Simulation summary

Q: What does r2SCAN with a full core hole give for an O atom (neighbours Ga at 1.99 Å (which has 5 O), Ga at 2.00 Å (5 O), In at 2.22 Å (5 O), In at 2.27 Å (6 O)) in amorphous InGaZnO4 of low density (4.75 g/cm³) (defect-free, quenched sample 5, 1 eV broadening, energy scale calibrated to ZnO's measured peak) (remark: such values missed their lab check; a learned potential made the glass)?
A: The onset of the O K-edge absorption (where the cross-section reaches 0.25 Mb) is 531.83 eV, the centroid of the O K-edge absorption (over 528 to 548 eV) is 538.57 eV, the peak energy of the O K-edge absorption (1st of 3 peaks) is 534.7 eV, the peak energy of the O K-edge absorption (2nd of 3 peaks) is 537.7 eV and the peak energy of the O K-edge absorption (3rd of 3 peaks) is 539.8 eV.

Task: estimate the r2SCAN+rVV10 result for the ligand transfer F* + GeCl4 → Cl* + GeFCl3, which hands Cl to a top Al atom (originally bonded to 2 O and 2 F) on F-terminated α-Al2O3(0001) (10.2 F/nm²) (1.37 nm^2 surface supercell) (remark: the starting site has a lower form).
Answer: Bader charge of the reacting Al atom at the transition state 2.58 e, Bader charge of the reacting F atom at the transition state -0.83 e, Bader charge of the reacting Ge atom at the transition state 2.04 e and Bader charge of the reacting Cl atom at the transition state -0.71 e

Q: What does r2SCAN+rVV10 give for the band of the bend of OH bonded to Si (mixed with the rock of CH3 bonded to Si; 2 modes per cell) on alpha-cristobalite SiO2(101) with mixed OSiMe3/OH termination (2.4 and 2.4 groups/nm², respectively) (supercell cross-section 1.6 nm²) (remark: such values missed their lab check in r2SCAN+rVV10; one of several forms of this termination; less sure, as it couples to atoms that were held)?
A: The harmonic wavenumber of the band's lowest mode is 842 cm-1 and the harmonic wavenumber of the band's highest mode is 848 cm-1.

Task: estimate the LDA result for the antipolar Pbca phase of HfO2 with 3.12% of the cations replaced by Al, another 3.12% by Y and 1.56% of the O atoms removed for charge compensation (fully relaxed Hf30AlYO63 supercell, one special quasi-random structure) (remark: not checked against measurements).
Answer: shortest edge of the pseudocubic cell 4.952 Å, middle edge of the pseudocubic cell 5.010 Å and longest edge of the pseudocubic cell 5.170 Å